Relaxed structures from a DFT study of N on O's site in amorphous Ga-Zn oxide (Ga:Zn = 2:1)

They can include metastable forms and reference structures, such as a clean host or a free molecule. Learned potentials proposed many of the starting structures, and made any amorphous part.

A periodic cell (Ga48NO95Zn24, charge +1), relaxed in r2SCAN:
168
Lattice="12.7984 0 0 0 12.7984 0 0 0 12.7984" pbc="T T T"
Ga 6.57 0.372 0.105
Ga 8.222 3.267 0.051
Ga 12.581 4.783 0.135
O 7.668 9.336 0.1
O 0.602 0.489 0.21
O 10.539 1.466 0.338
Ga 9.891 12.571 0.342
O 6.577 4.207 0.441
Zn 12.443 7.926 0.818
O 5.332 11.307 0.825
O 9.732 4.056 0.939
O 8.988 6.596 0.926
Ga 4.601 7.579 1.047
O 8.111 12.562 0.966
Ga 3.525 1.414 1.079
Zn 3.063 4.666 1.149
O 5.392 1.403 1.232
O 12.415 3.163 1.19
Zn 7.17 5.926 1.21
Zn 8.981 8.543 1.405
Ga 6.548 10.06 1.408
O 12.034 6.023 1.538
O 2.532 2.856 1.645
Ga 10.697 2.703 1.707
O 10.888 8.916 1.705
Ga 6.042 3.034 1.847
O 3.878 6.213 2.032
O 2.917 0.061 2.138
O 7.801 2.585 2.064
Zn 10.218 5.583 2.142
O 10.373 11.937 2.079
Zn 1.009 12.62 2.1
O 5.665 8.605 2.204
O 0.967 7.876 2.274
Zn 4.123 11.481 2.404
Ga 11.432 10.508 2.538
O 0.444 10.784 2.497
Ga 0.978 2.858 2.569
O 7.8 10.446 2.732
Ga 8.565 12.087 2.679
O 3.353 9.738 2.792
O 4.805 3.769 2.971
O 6.678 5.828 3.029
O 0.257 1.279 3.086
Ga 0.406 6.311 3.141
Ga 1.574 9.396 3.054
O 10.289 2.369 3.437
O 0.541 4.43 3.406
Ga 4.904 5.709 3.558
O 8.572 8.078 3.557
Ga 8.448 2.29 3.749
Zn 10.493 8.167 3.705
O 9.56 5.366 3.948
Ga 4.652 8.959 3.868
O 8.225 0.428 4.009
O 5.389 11.536 4.085
Ga 7.991 6.374 4.163
O 10.889 9.973 4.224
O 11.798 6.942 4.258
Zn 11.73 1.648 4.385
Zn 7.564 9.556 4.511
Ga 4.072 3.186 4.618
O 4.592 7.324 4.631
O 2.253 2.961 4.743
O 1.552 6.268 4.713
O 1.719 9.224 4.894
N 5.613 10.251 4.884
O 7.673 3.241 5.039
O 5.087 1.692 5.05
O 2.632 12.481 5.067
O 4.42 4.907 5.235
Ga 10.911 5.639 5.215
Ga 4.431 12.741 5.2
Ga 1.162 4.487 5.276
Zn 8.529 12.437 5.731
Zn 1.785 1.28 5.761
O 12.063 4.377 5.828
O 7.298 6.686 5.768
Ga 1.442 7.707 5.848
Zn 1.93 10.897 5.838
O 10.498 12.274 5.781
Ga 11.14 10.545 5.922
O 12.684 1.504 5.966
Ga 6.663 2.302 6.177
Ga 4.261 6.454 6.293
O 7.922 10.62 6.33
O 0.046 10.736 6.522
O 10.131 6.587 6.632
Ga 11.497 0.492 6.934
O 7.664 0.898 6.898
Ga 6.011 10.802 6.878
O 4.959 12.34 6.902
O 1.792 4.633 7.072
O 2.798 7.276 7.058
Ga 8.336 6.36 7.18
O 0.149 7.544 7.182
O 10.333 9.533 7.241
O 10.39 1.867 7.412
Zn 11.503 3.417 7.37
O 2.732 1.712 7.452
O 5.609 2.955 7.49
Ga 11.196 7.891 7.503
O 5.04 9.351 7.732
O 5.356 6.347 7.78
O 2.339 10.766 7.811
Zn 4.578 1.298 7.855
Zn 1.461 6.274 8.145
Ga 8.923 1.122 8.238
Ga 2.071 3.225 8.179
O 8.035 4.915 8.233
Ga 8.686 10.696 8.167
O 7.89 7.815 8.307
Ga 0.578 11.014 8.268
O 12.563 12.698 8.289
Zn 6.028 4.601 8.417
Ga 6.016 7.92 8.477
O 6.869 11.275 8.559
O 9.67 12.237 8.623
O 0.242 2.884 8.716
Ga 3.619 9.998 8.834
O 10.766 4.332 9.018
O 10.901 7.57 9.289
Ga 0.276 1.19 9.492
O 8.354 2.31 9.451
Ga 9.007 4.029 9.516
O 5.225 1.026 9.722
Ga 9.19 8.091 9.664
O 8.902 9.865 9.824
O 2.779 3.456 9.866
O 0.767 5.644 9.851
O 12.773 10.523 9.909
Ga 5.837 12.045 9.877
Ga 12.31 4.237 9.967
O 2.61 8.818 9.962
O 1.851 0.625 10.16
O 4.366 10.99 10.208
Zn 11.014 11.876 10.165
Zn 6.608 2.322 10.344
O 6.068 4.184 10.299
O 5.639 8.176 10.255
Zn 3.525 1.788 10.557
Zn 12.301 7.089 10.576
O 11.741 0.86 10.689
O 3.812 6.046 10.838
Ga 3.906 7.834 10.892
Ga 1.182 9.641 11.032
O 8.662 7.189 11.129
Ga 2.506 4.764 11.172
O 8.809 4.35 11.346
O 6.792 11.997 11.439
O 12.661 3.364 11.521
Zn 8.279 10.731 11.461
O 11.395 5.73 11.717
Zn 6.946 7.913 11.665
Ga 5.321 4.947 11.759
O 0.23 8.323 11.84
O 10.066 11.428 11.801
Ga 1.86 12.658 11.83
O 7.399 1.83 12.07
Ga 9.588 5.87 12.053
O 2.1 10.863 12.063
O 3.486 0.712 12.187
Zn 4.092 10.645 12.164
Ga 12.219 1.715 12.286
O 3.9 3.92 12.33
O 3.925 8.664 12.547
O 1.551 5.249 12.702
O 5.851 6.637 12.711

A periodic cell (Ga48NO95Zn24, charge +1), relaxed in HSE06:
168
Lattice="12.7984 0 0 0 12.7984 0 0 0 12.7984" pbc="T T T"
Ga 8.223 3.287 0.038
Ga 6.597 0.401 0.096
Ga 12.57 4.786 0.127
O 7.662 9.334 0.107
O 0.598 0.494 0.204
O 10.555 1.448 0.344
Ga 9.898 12.562 0.348
O 6.582 4.206 0.443
Zn 12.449 7.926 0.822
O 5.315 11.276 0.831
O 9.726 4.04 0.937
O 8.982 6.59 0.916
O 8.117 12.57 0.964
Ga 3.528 1.407 1.081
Ga 4.603 7.571 1.05
O 5.397 1.408 1.206
O 12.404 3.173 1.185
Zn 3.059 4.664 1.15
Zn 7.165 5.921 1.215
Zn 8.985 8.537 1.401
Ga 6.539 10.05 1.411
O 12.038 6.018 1.54
Ga 10.694 2.693 1.698
O 2.545 2.85 1.654
O 10.889 8.919 1.707
Ga 6.047 3.03 1.843
O 3.886 6.207 2.035
O 2.925 0.057 2.136
O 7.796 2.575 2.066
Zn 10.217 5.575 2.126
O 10.364 11.916 2.076
Zn 1.016 12.62 2.097
O 5.655 8.6 2.207
O 0.965 7.874 2.285
Zn 4.121 11.467 2.407
Ga 0.971 2.864 2.536
Ga 11.438 10.504 2.54
O 0.445 10.779 2.492
O 7.78 10.455 2.733
Ga 8.559 12.081 2.672
O 3.347 9.731 2.816
O 4.824 3.765 2.976
O 6.68 5.842 3.034
O 0.263 1.291 3.066
Ga 0.401 6.308 3.143
Ga 1.569 9.393 3.064
O 10.292 2.363 3.426
O 0.576 4.431 3.393
Ga 4.91 5.709 3.559
O 8.578 8.087 3.551
Ga 8.454 2.278 3.741
Zn 10.5 8.18 3.71
O 9.561 5.379 3.939
Ga 4.653 8.956 3.874
O 8.243 0.418 4.005
O 5.378 11.519 4.103
Ga 7.999 6.386 4.157
O 11.789 6.929 4.249
O 10.921 9.975 4.229
Zn 11.746 1.649 4.369
Zn 7.555 9.561 4.513
Ga 4.08 3.189 4.617
O 4.594 7.323 4.632
O 1.537 6.266 4.718
O 2.269 2.969 4.769
O 1.7 9.225 4.901
N 5.604 10.261 4.882
O 7.688 3.222 5.034
O 5.088 1.694 5.055
O 2.642 12.481 5.086
O 4.421 4.911 5.228
Ga 10.908 5.632 5.208
Ga 4.436 12.745 5.202
Ga 1.166 4.483 5.272
Zn 8.538 12.439 5.735
Zn 1.801 1.288 5.774
O 12.059 4.363 5.806
O 7.324 6.704 5.762
Ga 1.442 7.704 5.847
O 10.499 12.254 5.805
Ga 11.15 10.534 5.933
Zn 1.931 10.895 5.853
O 12.689 1.479 5.953
Ga 6.674 2.3 6.172
Ga 4.261 6.454 6.288
O 7.909 10.627 6.351
O 0.048 10.744 6.539
O 10.139 6.565 6.636
Ga 11.508 0.484 6.927
O 7.681 0.908 6.897
Ga 6 10.804 6.88
O 4.969 12.348 6.897
O 2.796 7.265 7.048
O 1.775 4.625 7.077
Ga 8.343 6.366 7.179
O 0.147 7.539 7.173
O 10.339 9.506 7.221
O 10.405 1.858 7.406
Zn 11.503 3.419 7.365
O 2.738 1.722 7.472
O 5.629 2.955 7.485
Ga 11.196 7.878 7.498
O 5.041 9.358 7.748
O 5.361 6.354 7.767
O 2.34 10.766 7.828
Zn 4.59 1.306 7.85
Zn 1.444 6.268 8.133
Ga 8.936 1.133 8.234
Ga 2.067 3.229 8.187
O 8.044 4.927 8.234
Ga 8.65 10.728 8.182
O 7.884 7.808 8.31
Ga 0.583 11.019 8.277
O 12.56 12.697 8.292
Zn 6.04 4.607 8.412
Ga 6.012 7.919 8.477
O 6.846 11.295 8.567
O 9.655 12.245 8.635
O 0.242 2.875 8.719
Ga 3.621 10.003 8.848
O 10.773 4.327 9.017
O 10.893 7.581 9.283
O 8.365 2.324 9.439
Ga 0.271 1.184 9.489
Ga 9.015 4.038 9.512
O 5.221 1.033 9.728
Ga 9.187 8.107 9.65
O 0.745 5.646 9.842
O 8.876 9.873 9.816
O 2.758 3.455 9.878
O 12.778 10.524 9.911
Ga 5.825 12.055 9.893
Ga 12.318 4.228 9.958
O 2.615 8.825 9.974
O 1.837 0.618 10.164
O 4.368 10.99 10.219
Zn 11.008 11.875 10.17
Zn 6.617 2.333 10.331
O 6.064 4.192 10.299
O 5.631 8.167 10.251
Zn 3.508 1.773 10.547
Zn 12.291 7.087 10.576
O 11.744 0.856 10.688
O 3.807 6.046 10.836
Ga 3.903 7.829 10.893
Ga 1.178 9.641 11.035
O 8.668 7.215 11.123
Ga 2.52 4.758 11.183
O 8.81 4.373 11.338
O 6.786 12.012 11.448
O 12.625 3.366 11.521
Zn 8.273 10.735 11.47
O 11.385 5.748 11.733
Zn 6.943 7.911 11.662
Ga 5.323 4.953 11.757
O 0.224 8.327 11.837
O 10.059 11.427 11.804
Ga 1.854 12.657 11.833
Ga 9.582 5.893 12.038
O 7.418 1.848 12.06
O 2.091 10.865 12.061
O 3.463 0.724 12.19
Zn 4.079 10.627 12.172
Ga 12.216 1.712 12.278
O 3.908 3.937 12.335
O 3.919 8.643 12.55
O 1.544 5.226 12.695
O 5.85 6.633 12.711

A periodic cell (Ga48NO95Zn24, net moment 1 μB), relaxed in r2SCAN:
168
Lattice="12.7984 0 0 0 12.7984 0 0 0 12.7984" pbc="T T T"
O 0.504 0.404 0.106
Ga 6.591 0.419 0.054
Ga 8.283 3.239 0.089
O 7.693 9.254 0.135
Ga 12.607 4.726 0.156
O 10.419 1.448 0.441
O 6.614 4.176 0.444
Zn 12.541 7.918 0.848
O 5.315 11.139 0.764
Ga 9.735 12.557 0.838
O 9.026 6.563 0.927
Ga 3.485 1.412 0.998
O 9.755 4.03 1.014
Ga 4.585 7.493 1.038
O 5.363 1.411 1.157
O 12.411 3.111 1.219
Zn 3.049 4.596 1.176
Zn 7.207 5.89 1.226
O 7.88 12.606 1.247
Zn 9.061 8.505 1.389
Ga 6.524 9.928 1.423
O 12.096 6.001 1.546
O 2.493 2.806 1.67
O 10.948 8.918 1.705
Ga 10.71 2.671 1.811
Ga 6.031 3.017 1.836
O 2.821 12.781 1.901
O 3.878 6.14 2.036
Zn 0.931 12.518 1.958
O 7.78 2.581 2.11
Zn 10.285 5.57 2.15
O 5.66 8.473 2.212
O 1.069 7.818 2.299
Zn 4.077 11.489 2.292
O 10.696 12.109 2.316
O 0.507 10.686 2.505
Ga 11.469 10.513 2.579
Ga 0.954 2.765 2.654
O 7.645 10.458 2.81
O 3.425 9.761 2.894
O 0.237 1.15 3.006
O 4.798 3.749 2.961
O 6.713 5.786 3.049
Ga 7.232 12.259 2.966
Ga 1.645 9.35 3.099
Ga 0.476 6.257 3.153
O 0.529 4.377 3.433
O 10.317 2.268 3.522
O 8.674 8.012 3.465
O 5.47 12.127 3.546
Ga 4.925 5.678 3.561
Zn 10.594 8.132 3.672
Ga 8.483 2.331 3.792
Ga 4.738 8.925 3.887
O 9.633 5.339 3.963
O 8.112 0.513 4.118
Zn 11.547 0.864 4.15
Ga 8.056 6.318 4.153
O 11.876 6.909 4.259
O 10.993 9.896 4.268
Zn 7.68 9.36 4.512
Ga 4.077 3.188 4.625
O 4.553 7.267 4.614
O 2.267 2.922 4.708
O 1.61 6.203 4.731
O 1.776 9.185 4.939
O 2.788 12.452 4.985
Ga 4.592 12.777 5.029
O 5.138 1.78 5.127
O 7.737 3.349 5.068
N 5.87 9.799 5.116
Ga 10.966 5.651 5.244
Ga 1.165 4.427 5.293
O 4.498 4.873 5.262
Zn 1.82 1.194 5.689
O 12.722 1.388 5.717
O 7.422 6.801 5.743
O 10.61 12.328 5.679
Zn 8.617 12.448 5.735
Zn 2.042 10.905 5.82
O 12.117 4.433 5.916
Ga 1.502 7.654 5.86
Ga 11.224 10.557 5.926
Ga 6.726 2.374 6.18
Ga 4.306 6.428 6.297
O 8.059 10.685 6.41
O 0.137 10.819 6.477
O 10.194 6.632 6.645
O 5.114 12.317 6.729
Ga 11.637 0.548 6.873
O 7.728 0.955 6.88
Ga 6.095 10.747 6.868
O 1.841 4.556 7.076
O 2.842 7.208 7.085
Ga 8.402 6.435 7.195
O 0.209 7.5 7.192
O 10.455 9.578 7.285
O 2.779 1.651 7.406
O 10.478 1.862 7.402
Zn 11.499 3.458 7.395
Ga 11.278 7.924 7.532
O 5.699 2.946 7.557
Zn 4.654 1.251 7.74
O 5.451 6.355 7.753
O 5.065 9.327 7.766
O 2.412 10.79 7.789
Zn 1.491 6.196 8.145
Ga 8.962 1.214 8.198
Ga 2.076 3.13 8.169
Ga 8.688 10.747 8.236
O 8.082 4.998 8.261
O 7.953 7.893 8.327
Ga 0.627 11.018 8.258
O 12.549 12.678 8.29
Zn 6.077 4.619 8.435
Ga 6.069 7.929 8.489
O 6.853 11.218 8.595
O 0.244 2.832 8.724
O 9.579 12.326 8.717
Ga 3.634 9.959 8.829
O 10.79 4.34 9.05
O 10.948 7.574 9.309
O 8.391 2.367 9.44
Ga 0.183 1.139 9.533
Ga 9.024 4.085 9.55
O 5.244 0.987 9.661
Ga 9.263 8.157 9.691
O 0.122 10.319 9.818
O 2.79 3.386 9.856
O 0.795 5.592 9.857
O 2.692 8.731 9.939
O 8.974 9.935 9.908
Ga 5.826 12.012 9.892
Ga 12.338 4.193 9.994
O 1.776 0.55 10.13
O 4.365 10.954 10.216
Zn 6.626 2.301 10.294
O 6.126 4.173 10.31
O 5.696 8.114 10.275
Zn 3.497 1.671 10.437
Zn 10.477 12.231 10.441
Zn 12.352 7.06 10.589
O 11.585 0.968 10.689
O 3.857 5.958 10.824
Ga 3.957 7.746 10.877
Ga 1.26 9.555 11.001
O 8.731 7.199 11.125
Ga 2.549 4.682 11.181
O 8.85 4.355 11.388
O 6.796 12.01 11.446
O 12.638 3.312 11.552
Zn 8.233 10.691 11.583
O 11.438 5.707 11.736
Zn 6.993 7.83 11.677
Ga 5.355 4.885 11.782
Ga 1.845 12.598 11.811
O 0.32 8.252 11.864
O 7.459 1.836 12.039
O 3.456 0.708 12.106
Ga 9.641 5.875 12.06
O 2.117 10.808 12.058
O 9.862 11.569 12.115
Zn 4.08 10.55 12.154
Ga 12.1 1.684 12.351
O 3.931 3.867 12.364
O 3.896 8.558 12.538
O 1.577 5.181 12.693
O 5.876 6.583 12.722

A periodic cell (Ga48NO95Zn24, net moment 1 μB), relaxed in HSE06:
168
Lattice="12.7984 0 0 0 12.7984 0 0 0 12.7984" pbc="T T T"
Ga 8.285 3.29 0.044
O 0.511 0.42 0.12
Ga 6.636 0.484 0.075
Ga 12.596 4.734 0.143
O 7.677 9.25 0.14
O 10.429 1.427 0.442
O 6.617 4.18 0.44
Zn 12.559 7.914 0.844
O 5.27 11.076 0.792
Ga 9.736 12.548 0.846
O 9.024 6.559 0.891
Ga 3.492 1.401 1.009
O 9.743 4.011 1
Ga 4.585 7.476 1.036
O 5.37 1.436 1.136
O 12.384 3.112 1.212
Zn 3.042 4.591 1.159
Zn 7.205 5.895 1.214
O 7.882 12.606 1.266
Zn 9.079 8.501 1.358
Ga 6.505 9.906 1.426
O 12.101 5.995 1.537
O 2.499 2.8 1.663
O 10.96 8.915 1.682
Ga 10.681 2.654 1.801
Ga 6.045 3.028 1.84
O 2.834 12.784 1.922
O 3.887 6.126 2.03
Zn 0.942 12.524 1.971
O 7.775 2.572 2.126
Zn 10.283 5.563 2.109
O 5.647 8.452 2.219
O 1.071 7.813 2.311
Zn 4.075 11.48 2.319
O 10.704 12.082 2.293
Ga 11.495 10.505 2.549
O 0.529 10.676 2.482
Ga 0.943 2.771 2.608
O 7.622 10.434 2.809
O 3.419 9.757 2.943
O 0.255 1.164 3.015
O 4.805 3.746 2.961
O 6.718 5.778 3.039
Ga 7.237 12.234 2.98
Ga 1.639 9.342 3.117
Ga 0.476 6.25 3.15
O 0.576 4.377 3.406
O 8.701 7.97 3.417
O 10.307 2.252 3.512
O 5.477 12.137 3.549
Ga 4.931 5.671 3.551
Zn 10.617 8.141 3.665
Ga 8.476 2.298 3.797
O 9.643 5.302 3.928
Ga 4.739 8.912 3.894
O 8.12 0.481 4.133
Ga 8.081 6.277 4.125
Zn 11.582 0.93 4.188
O 11.861 6.872 4.241
O 11.062 9.891 4.236
Zn 7.64 9.245 4.451
Ga 4.088 3.192 4.623
O 4.563 7.256 4.609
O 2.288 2.925 4.733
O 1.611 6.194 4.726
O 1.742 9.18 4.956
O 2.804 12.451 4.992
Ga 4.599 12.792 5.021
O 5.146 1.788 5.126
O 7.75 3.33 5.069
N 5.889 9.78 5.127
Ga 10.969 5.599 5.213
Ga 1.179 4.418 5.281
O 4.517 4.871 5.253
Zn 1.839 1.197 5.692
O 7.484 6.848 5.698
O 10.604 12.283 5.716
O 12.734 1.35 5.753
Zn 2.054 10.905 5.831
Zn 8.628 12.432 5.764
O 12.126 4.382 5.87
Ga 1.527 7.632 5.861
Ga 11.265 10.522 5.909
Ga 6.729 2.371 6.18
Ga 4.324 6.418 6.287
O 0.155 10.9 6.475
O 10.214 6.537 6.643
O 8.015 10.732 6.552
O 5.116 12.331 6.713
Ga 11.645 0.491 6.888
O 7.747 0.975 6.885
Ga 6.075 10.764 6.889
O 1.835 4.54 7.074
O 2.869 7.19 7.075
Ga 8.414 6.446 7.172
O 0.241 7.436 7.183
O 10.534 9.459 7.176
O 2.78 1.647 7.424
O 10.506 1.838 7.395
Zn 11.526 3.434 7.382
Ga 11.309 7.847 7.492
O 5.71 2.945 7.556
O 5.484 6.365 7.722
Zn 4.657 1.255 7.751
O 5.071 9.345 7.789
O 2.416 10.787 7.804
Zn 1.509 6.173 8.141
Ga 8.974 1.267 8.194
Ga 2.075 3.124 8.17
O 8.09 5.013 8.236
O 7.95 7.883 8.314
Ga 0.631 11.018 8.262
O 12.513 12.655 8.342
Zn 6.096 4.624 8.425
Ga 8.515 10.903 8.362
Ga 6.074 7.932 8.482
O 0.249 2.822 8.731
O 6.723 11.305 8.67
O 9.518 12.39 8.797
Ga 3.636 9.971 8.852
O 10.81 4.333 9.036
O 10.945 7.577 9.282
O 8.395 2.417 9.426
Ga 0.179 1.138 9.542
Ga 9.041 4.122 9.526
Ga 9.274 8.207 9.635
O 5.208 1.036 9.697
O 0.131 10.281 9.798
O 2.765 3.404 9.858
O 0.799 5.586 9.862
O 2.699 8.736 9.947
O 8.9 9.959 9.908
Ga 12.349 4.187 9.987
Ga 5.733 12.069 9.988
O 1.764 0.556 10.147
Zn 6.632 2.331 10.28
O 6.127 4.198 10.306
O 5.689 8.111 10.264
O 4.312 10.964 10.264
Zn 3.465 1.705 10.472
Zn 10.467 12.28 10.483
Zn 12.344 7.066 10.572
O 11.598 0.988 10.712
O 3.849 5.965 10.81
Ga 3.958 7.746 10.874
Ga 1.255 9.548 11
O 8.756 7.267 11.096
Ga 2.535 4.705 11.171
O 8.848 4.412 11.358
O 6.757 12.043 11.502
O 12.619 3.325 11.556
Zn 8.196 10.708 11.615
O 11.434 5.726 11.732
Zn 7 7.831 11.655
Ga 5.343 4.899 11.767
Ga 1.835 12.599 11.82
O 0.321 8.245 11.855
O 7.497 1.866 12.023
Ga 9.642 5.931 12.013
O 3.433 0.713 12.121
O 2.076 10.808 12.07
O 9.835 11.568 12.121
Zn 4.03 10.52 12.194
O 3.926 3.887 12.344
Ga 12.109 1.696 12.369
O 3.875 8.526 12.543
O 1.568 5.173 12.688
O 5.877 6.586 12.708

A periodic cell (Ga48NO95Zn24, charge -1), relaxed in r2SCAN:
168
Lattice="12.7984 0 0 0 12.7984 0 0 0 12.7984" pbc="T T T"
Ga 6.633 0.484 0.049
O 0.485 0.403 0.1
Ga 8.294 3.276 0.084
O 7.669 9.242 0.113
Ga 12.608 4.74 0.157
O 6.621 4.191 0.449
O 10.424 1.456 0.463
O 5.265 11.098 0.764
O 9.019 6.593 0.915
Zn 12.542 7.923 0.854
Ga 9.74 12.569 0.874
Ga 3.494 1.39 0.988
O 9.758 4.038 1.026
O 5.364 1.473 1.069
Ga 4.572 7.499 1.071
O 12.405 3.111 1.216
Zn 3.049 4.578 1.172
Zn 7.199 5.919 1.22
O 7.894 12.66 1.253
Zn 9.033 8.549 1.413
Ga 6.482 9.903 1.399
O 12.096 6.004 1.546
O 2.491 2.784 1.653
O 10.938 8.915 1.695
Ga 10.704 2.683 1.833
Ga 6.04 3.029 1.844
O 2.813 12.742 1.845
Zn 0.928 12.506 1.945
O 3.87 6.12 2.034
O 7.781 2.582 2.125
Zn 10.276 5.597 2.132
O 5.663 8.456 2.233
O 1.069 7.815 2.307
Zn 4.072 11.471 2.331
O 10.735 12.109 2.326
O 0.533 10.665 2.481
Ga 11.495 10.499 2.561
Ga 0.962 2.749 2.652
O 7.7 10.445 2.688
O 0.239 1.138 2.998
O 4.79 3.737 2.962
O 6.704 5.769 3.037
O 3.445 9.746 2.952
Ga 7.236 12.224 2.957
Ga 1.667 9.338 3.118
Ga 0.473 6.25 3.153
O 0.531 4.364 3.419
O 5.454 12.397 3.371
O 10.32 2.245 3.535
O 8.663 7.993 3.481
Ga 4.914 5.681 3.563
Zn 10.58 8.134 3.695
Ga 8.48 2.276 3.802
O 9.627 5.317 3.937
Ga 4.798 8.979 4.004
O 8.157 0.45 4.117
Zn 11.546 0.814 4.137
Ga 8.046 6.283 4.152
O 11.86 6.886 4.25
O 11.052 9.885 4.246
Zn 7.578 9.336 4.417
Ga 4.091 3.174 4.632
O 4.538 7.261 4.606
O 2.276 2.906 4.693
O 1.614 6.18 4.719
O 1.731 9.178 4.965
O 2.854 12.428 4.957
Ga 4.68 12.728 5.004
O 7.746 3.324 5.061
N 5.917 9.98 5.053
O 5.138 1.781 5.183
Ga 10.956 5.61 5.221
Ga 1.168 4.404 5.281
O 4.512 4.86 5.266
Zn 1.862 1.155 5.662
O 12.761 1.353 5.704
O 7.385 6.671 5.749
O 10.617 12.307 5.675
Zn 2.087 10.905 5.819
Zn 8.609 12.404 5.761
O 12.116 4.398 5.889
Ga 1.54 7.619 5.861
Ga 11.27 10.538 5.911
Ga 6.724 2.382 6.194
Ga 4.36 6.432 6.29
O 0.171 10.95 6.441
O 10.197 6.57 6.638
O 8.088 10.722 6.569
O 5.136 12.324 6.731
Ga 6.072 10.69 6.804
Ga 11.672 0.514 6.853
O 7.749 0.975 6.876
O 1.832 4.524 7.067
O 2.875 7.173 7.081
Ga 8.402 6.43 7.193
O 0.251 7.412 7.189
O 10.588 9.487 7.217
O 2.783 1.625 7.403
O 10.515 1.844 7.387
Zn 11.514 3.449 7.391
Ga 11.323 7.851 7.501
O 5.721 2.943 7.595
Zn 4.668 1.228 7.719
O 5.462 6.356 7.773
O 5.023 9.312 7.793
O 2.41 10.79 7.797
Ga 8.977 1.27 8.185
Ga 2.076 3.101 8.159
Zn 1.537 6.163 8.151
Ga 0.619 11.024 8.245
O 8.09 5.012 8.283
O 7.946 7.894 8.312
O 12.476 12.653 8.342
Zn 6.09 4.628 8.447
Ga 8.514 10.894 8.375
Ga 6.062 7.944 8.493
O 0.243 2.821 8.724
O 6.705 11.226 8.653
O 9.493 12.401 8.827
Ga 3.625 9.963 8.853
O 10.81 4.341 9.048
O 10.945 7.554 9.287
O 8.403 2.41 9.434
Ga 0.149 1.136 9.545
Ga 9.042 4.118 9.564
Ga 9.272 8.198 9.641
O 5.218 1.02 9.681
O 2.774 3.396 9.846
O 0.122 10.26 9.775
O 0.815 5.588 9.868
O 8.93 9.958 9.93
Ga 12.358 4.189 9.988
O 2.686 8.72 9.952
Ga 5.738 12.04 9.958
O 1.747 0.548 10.126
Zn 6.63 2.318 10.273
O 6.137 4.19 10.324
O 5.69 8.123 10.285
O 4.285 10.974 10.268
Zn 3.473 1.692 10.439
Zn 10.417 12.323 10.51
Zn 12.344 7.065 10.574
O 11.559 1.03 10.716
O 3.853 5.96 10.805
Ga 3.956 7.746 10.891
Ga 1.246 9.54 10.99
O 8.747 7.239 11.091
Ga 2.536 4.699 11.172
O 8.863 4.4 11.395
O 6.778 12.041 11.472
O 12.656 3.333 11.558
Zn 8.208 10.703 11.624
O 11.441 5.725 11.74
Zn 7 7.822 11.661
Ga 5.347 4.896 11.786
Ga 1.827 12.595 11.807
O 0.305 8.245 11.864
O 7.514 1.869 12.011
Ga 9.646 5.933 12.044
O 3.43 0.709 12.088
O 2.057 10.801 12.071
Zn 4.013 10.532 12.196
O 9.848 11.573 12.151
O 3.92 3.876 12.348
Ga 12.106 1.715 12.382
O 3.853 8.535 12.561
O 1.579 5.192 12.7
O 5.859 6.594 12.719
